Computed values

Formula	Symmetry	System	Functional	Remark	Result	experiment
MoNb₂TiS₈	Imm2, no. 44	at 1.5 GPa	rev-vdW-DF2	-	mean atomic volume 18.2 Å3/atom	-
AlCsF₄	P4/mmm, no. 123	-	PBEsol	-	low-frequency dielectric constant 7.0	-
La2YAlO6	R-3	-	SevenNet-0 (machine-learned potential)	-	lowest q = 0 optical phonon frequency ν_opt (minus sign if imaginary) 90.73 cm-1	-
CdSc2S4	R-3m	-	r2SCAN+D3(BJ)	-	electron band mass 0.87 m_e	-
Sn₄Ni	P3₁21, no. 152	-	r²SCAN	-	mean atomic volume 22.9 Å3/atom	-
Ti₄MoNbSi₂C₈	Pm, no. 6	-	HSE06	-	ΔE_f -0.06 eV atom⁻¹	-
PbCd2ZnSe4	P1	-	HSE06	-	ρ 6.202 g/cm3; average nearest-neighbour interatomic distance 2.578 Å; lattice constant a 7.483 Å; unit cell dimension b 8.144 Å; c-axis length 8.292 Å	-
RuNbN	P4/nmm, no. 129	-	AM05	-	N(E) within ~0.2 eV of E_F 0.707 states/eV per atom	-
WTiZr₂N₄	C2/m, no. 12	(100) plane strained biaxially by -1.5%	r²SCAN	-	d_max from Zr to its first coordination shell 2.266 Å; lattice strain Δd/d_0 of the (100) planes 1.399 %	-
Ag2HgSiO4	I-4	-	HSE06	doubtful	calculated direct band gap 1.656 eV	-
Ag5HCl4	I4/mmm	on the lattice of Na5HCl4	PBE0	-	calculated direct band gap 2.958 eV	-
chalcopyrite AlCuSe₂	I-42d, no. 122	-	r2SCAN0	-	calculated energy gap 3.27 eV	band gap 2.7 eV